Calculated properties

CaCd$_2$Sb$_2$ (P$\bar{3}$m1, #164)
functional: PET-OMAD-S (machine-learned potential)
isotropic shear modulus μ (Hill approximation): 18.34 GPa
modulus of elasticity (Hill average): 48.26 GPa
single-crystal elastic constant C11: 82.21 GPa
single-crystal elastic constant C12: 35.00 GPa
single-crystal elastic constant C13: 24.12 GPa
single-crystal elastic constant C33: 66.60 GPa